When the aqueous-phase deprotonation step [Co(C₂O₄)(H₂O)₄] → [Co(C₂O₄)(OH)(H₂O)₃]⁻ + H⁺ (ligand, in any protonation state: oxalate) is calculated with PBE0-D3(BJ)/SMD//B3LYP-D4 with 12 explicit outer waters (remark: the same calculation in ωB97M-V/SMD missed its lab check; the method's mean absolute error on like measurements is 2.2 log units), the acid dissociation constant (pKa) at 25 °C is 10.8.